RPBE gives the (001) facet of Rh4PrB4 (P42/nmc) a hydrogen adsorption energy calculated with the RPBE functional of -0.32 eV, a sulfur adsorption energy calculated with the RPBE functional of -1.39 eV and a hydrogen adsorption energy minus sulfur adsorption energy calculated with the RPBE functional of 1.08 eV.
r2SCAN meta-GGA predicts that AlRu6Ti3Si2 (C2/m) has a formation energy per atom of -0.93 eV atom⁻¹.